With r²SCAN, we obtain for the SrCr₂As₂ (101) surface (I4/mmm) (As termination above Cr) an out-of-plane displacement of outer arsenic atoms (positive away from the slab centre) of -0.01 Å.